First-principles data

With r2SCAN meta-GGA, we obtain for intermetallic Ba2PdZnAl6 (R-3m, no. 166) a zz component of the Al electric-field-gradient tensor in its principal axis system of -2.59 ×10²¹ V/m², a ηQ(Al) of 0.18, an Al quadrupolar coupling magnitude of 9.17 MHz and a highest nuclear quadrupole resonance frequency of aluminum of 2.73 MHz. Calculations on intermetallic La2Ag7Al3 (P2/m, no. 10) with r2SCAN meta-GGA yield a zz component of the La electric-field-gradient tensor in its principal axis system of 5.57 ×10²¹ V/m², a ηQ(La) of 0.29, a La quadrupolar coupling magnitude of 27.7 MHz and a highest nuclear quadrupole resonance frequency of lanthanum of 5.89 MHz. With r2SCAN meta-GGA, we obtain for the vanadium iron aluminum boride VFe2AlB4 (Pmmm, no. 47) a zz component of the V electric-field-gradient tensor in its principal axis system of -1.91 ×10²¹ V/m², a ηQ(V) of 0.07, a V quadrupolar coupling magnitude of 2.40 MHz, a highest nuclear quadrupole resonance frequency of vanadium of 0.514 MHz, a zz component of the Fe electric-field-gradient tensor in its principal axis system of -2.09 ×10²¹ V/m² and a ηQ(Fe) of 0.66. With r²SCAN+rVV10, we obtain for C3H8NaO6P (P21/c, no. 14) a zz component of the Na electric-field-gradient tensor in its principal axis system of 1.11 ×10²¹ V/m², a ηQ(Na) of 0.82, a Na quadrupolar coupling magnitude of 2.80 MHz, a highest nuclear quadrupole resonance frequency of sodium of 1.55 MHz, a zz component of the P electric-field-gradient tensor in its principal axis system of 1.22 ×10²¹ V/m² and a ηQ(P) of 0.68. With r²SCAN+U, we obtain for the manganese titanium tungsten oxide MnTiWO6 (P-31c, no. 163) a zz component of the Mn electric-field-gradient tensor in its principal axis system of 0.23 ×10²¹ V/m², a ηQ(Mn) of 0.00, a Mn quadrupolar coupling magnitude of 1.85 MHz, a highest nuclear quadrupole resonance frequency of manganese of 0.556 MHz, a zz component of the Ti electric-field-gradient tensor in its principal axis system of 1.14 ×10²¹ V/m² and a ηQ(Ti) of 0.00. With r2SCAN meta-GGA, we obtain for the lithium copper titanium selenide LiCu3TiSe4 (P-43m, no. 215) a zz component of the Li electric-field-gradient tensor in its principal axis system of 0.00 ×10²¹ V/m², a zz component of the Cu electric-field-gradient tensor in its principal axis system of -1.12 ×10²¹ V/m², a ηQ(Cu) of 0.00, a Cu quadrupolar coupling magnitude of 5.94 MHz, a highest nuclear quadrupole resonance frequency of copper of 2.97 MHz and a zz component of the Ti electric-field-gradient tensor in its principal axis system of 0.00 ×10²¹ V/m². Calculations on C2H6CsNO4S2 (P21/c, no. 14) with r²SCAN+rVV10 yield a zz component of the Cs electric-field-gradient tensor in its principal axis system of -6.57 ×10²¹ V/m², a ηQ(Cs) of 0.31, a Cs quadrupolar coupling magnitude of 0.545 MHz, a highest nuclear quadrupole resonance frequency of cesium of 0.116 MHz, a zz component of the N electric-field-gradient tensor in its principal axis system of 8.40 ×10²¹ V/m² and a ηQ(N) of 0.65. With r²SCAN+U, we obtain for the lithium copper manganese chloride LiCu2MnCl6 (C2/c, no. 15) a zz component of the Li electric-field-gradient tensor in its principal axis system of -0.05 ×10²¹ V/m², a ηQ(Li) of 0.23, a Li quadrupolar coupling magnitude of 0.049 MHz, a highest nuclear quadrupole resonance frequency of lithium of 0.025 MHz, a zz component of the Cu electric-field-gradient tensor in its principal axis system of -9.40 ×10²¹ V/m² and a ηQ(Cu) of 0.51.